Calculated properties

formula  symmetry  theory  electron effective mass m* [m_e]
LaNa<sub>3</sub>Se<sub>3</sub>  R-3, No. 148  LDA (VWN)  0.32